Calculated properties

Si3Ge2Sn (space group No. 119), uniaxial strain ∥ [001]: -3.6%, transverse dimensions constant by PBEsol → strain energy 11.45 meV/atom, stress along the uniaxial loading direction (positive for tension) -4.346 GPa
KMg4P3 (space group No. 123) by LDA → computed band gap 1.01 eV
Pb2HfZrO6 (space group No. 146) by optB88-vdW → effective mass of electrons 0.94 m_0
Pb3S2Se (space group No. 164) by PBEsol (remark: doubtful) → lattice thermal conductivity parallel to c (300 K) 1.593 W m-1 K-1
double perovskite Ba2ScSbO6 by LDA → average high-frequency dielectric constant 4.547, static refractive index n(0) averaged over directions 2.132, optical birefringence (extraordinary minus ordinary) 0.000
Ba2ZnWO6 (space group No. 139), in the Sr2ZnWO6 lattice by r2SCAN → lowest zone-centre optic mode frequency (negative when imaginary) 132.7 1/cm, average high-frequency dielectric constant 4.635, static refractive index n(0) averaged over directions 2.153, optical birefringence (extraordinary minus ordinary) -0.002
BeGaAlTe4 (space group No. 82), +1.6% (001) biaxial strain, out-of-plane dimension fixed by evGW0@r2SCAN → computed band gap 2.22 eV
TaPt (space group No. 129), biaxially strained by -3% in the (100) plane by PBEsol+SOC → computed band gap 0.00 eV; vs experimental value: unstrained TaPt (phase not stated): band gap = 0 eV (a metal, no gap)
alpha-quartz SiO2 (space group P3121) by PET-OMat-S (machine-learned potential) → lattice thermal conductivity (κ_xx + κ_yy + κ_zz)/3 at 300 K 5.531 W m-1 K-1, κ_L (⊥ c, 300 K) 4.331 W m-1 K-1, lattice thermal conductivity parallel to c (300 K) 7.930 W m-1 K-1, average κ_L at 300 K (isotopically pure) 5.543 W m-1 K-1; vs experimental value: thermal conductivity = 7.8 W/(m K) (quartz, laboratory mineral value), thermal conductivity = 6.82 W/(m K) (quartz, single crystal, in the basal plane, 273 K), thermal conductivity = 12.1 W/(m K) (α-quartz, single crystal, along c)
ScTeSe (space group No. 8) by PET-MAD-S 1.6 (machine-learned potential) → V/N 24.4 A^3/atom
Cd3SSe2 (space group No. 119) by r2SCAN → lattice constant a 4.280 Å, unit cell dimension c 18.11 Å, density 5.278 g/cm^3, mean NN distance 2.605 Å
Al3P2As (space group P3m1) by PBEsol on HSE06 bands+SOC → direction-averaged μ_e at 300 K 523.7 cm²/(V s), in-plane (basal) electron mobility at 300 K 527.3 cm²/(V s), mobility of electrons parallel to the c axis at T = 300 K 516.3 cm²/(V s), electron mobility μ_n (avg. in strained plane, T = 300 K) 527.3 cm²/(V s), 300 K electron mobility, perpendicular to the plane of strain 516.3 cm²/(V s), directionally averaged hole mobility at 300 K 156.5 cm²/(V s)